First-principles data

We ran r²SCAN on Sr4Tl2N (I41/amd) and found that its width of the hyperbolic frequency range is 0.17 eV and its average imaginary part of the interband relative permittivity (800–2500 nm) is 15.
We ran r2SCAN+U on Tl2CrF5 (P4/mmm) and found that its electron occupation of the 6s subshell per thallium atom is 1.9, its occupied Tl 6s band centre relative to the VBM is -2.74 eV, its electron occupation of the 6p subshell per thallium atom is 0.4, its occupied Tl 6p band centre relative to the VBM is -3.73 eV, its electron occupation of the 3d subshell per chromium atom is 3.9 and its occupied Cr 3d band centre relative to the VBM is -2.37 eV.